r2SCAN on r2SCAN+rVV10 geometries predicts that a surface Zn atom (bonded to 3 O, and to Cl of the adsorbate; 3.4 Å below the adsorbate-free surface's top heavy atom) beside intact adsorbed BCl3 on amorphous InGaZnO₄ surface at a coverage of 6.9 OH per nm² (surface coverage 0.86 nm⁻²) (remark: one small patch, and a learned potential made the glass; the surface is metastable, as it has a lower form; a bond of the surface opens) has a ground-state Bader charge of Zn of 1.27 e and a Bader charge of Zn with the core hole (hole charge included) of 1.85 e. r²SCAN predicts that interstitial zinc in zinc(II) oxide (charge +2, atom: Zn with 6 O at 2.03 to 2.33 Å and 6 Zn at 2.42 to 2.68 Å, part of the defect) has a ground-state Bader charge of Zn of 1.23 e and a defect-induced change in the Bader charge on zinc of -0.04 e. r2SCAN+rVV10 predicts that single Zn atom on freestanding monolayer h-BN with one N vacancy (at its adsorption site for approach from above) has a QB(Zn) of 0.06 e, a μ_Zn (Hirshfeld) of 0.53 Bohr magnetons, a N↑ − N↓ of 1 Bohr magnetons and a minimum Zn–B separation of 2.22 Å. r²SCAN gives vacancy-mediated zinc diffusion in tantalum disilicide in No. 180 (substituting for Si, as a complex with a vacant Si site) a Bader atomic charge of zinc in the transition-state configuration of -0.32 e, a transition-state zinc magnetic moment of 0.0 Bohr magnetons, a relaxation volume at the saddle point of 3.9 Å^3, a nearest zinc-silicon distance at the transition state of 2.39 Å and a nearest zinc-tantalum distance at the transition state of 2.57 Å.